DFT results

[transition-state theory with Eckart tunneling on PBE0-D3(BJ)//ωB97X-D3(BJ)] reaction of SiCl(CH₃)₃ with PH₃ to form CH₃SiCl(CH₃)PH₂ and CH₄ in the gas phase (remark: the same calculation in ωB97M-V missed its lab check on rates): base-10 logarithm of the limiting high-pressure rate constant k∞ in cm³ molecule⁻¹ s⁻¹ at 100 °C = -48.6, base-10 logarithm of the limiting high-pressure rate constant k∞ in cm³ molecule⁻¹ s⁻¹ at 200 °C = -41.3, base-10 logarithm of the limiting high-pressure rate constant k∞ in cm³ molecule⁻¹ s⁻¹ at 300 °C = -36.4, base-10 logarithm of the limiting high-pressure rate constant k∞ in cm³ molecule⁻¹ s⁻¹ at 400 °C = -33.0
[ωB97M-V//r2SCAN+rVV10] fluorinated wurtzite ZnO(10-10), with 11.9 F per nm², ligand transfer F* + SiF2Cl2 → Cl* + SiF3Cl, which hands Cl to a top Zn atom (originally bonded to 4 F and 1 O), 1.34 nm² cell (remark: not checked against measurements; the surface is metastable, as it has a lower form): adsorption energy of the unreacted molecule (negative = exothermic) = -0.47 eV, reaction energy from the separated reactants to the separated products = -1.07 eV, ΔE_rxn (separated reactants → adsorbed products, before desorption) = -1.49 eV, desorption energy of the gaseous reaction product = 0.42 eV
[r2SCAN] aluminum arsenide (AlAs), substitutional Be on the Al site complexed with substitutional O on the As site, in its lowest form at each charge (remark: not checked against measurements): V_rel (q = 0) = -29.6 Å3, slope of the defect formation energy versus biaxial strain in the (001) plane (tensile positive) for charge state 0 = 147 meV/%, rate of change of the formation energy with uniaxial-stress tensile strain along [110], q = 0, lowest value over orientations = 24 meV/%, highest slope of formation energy vs. tensile strain among defect orientations, uniaxial stress along [110], charge 0 = 121 meV/%
[HSE06] monoclinic zirconia, substitutional Os on the Zr site, charge 0, spin 1, about C1 symmetry, nucleus: Zr with 7 O at 2.04 to 2.31 Å, 3.41 Å from the atom with the most spin (remark: not checked against measurements): ⁹¹Zr quadrupole coupling constant CQ = -26.8 MHz, asymmetry of the EFG tensor = 0.60